Calculated properties

Q: What does RPBE on r2SCAN geometries give for amorphous Ti47N33O20 with one Ti atom replaced by Li (unweighted average over sites) (remark: not checked against measurements; a learned potential made the glass; sites were chosen for an easy hop of the host's atom)?
A: The binding energy with an adjacent titanium vacancy, positive when binding is favorable is -0.32 eV, the vacancy exchange barrier with a neighboring Ti vacancy is 0.11 eV and the ΔQ relative to Ti self-diffusion (ΔE_m − E_b, vacancy mechanism, E_b > 0 for attraction) is -0.45 eV.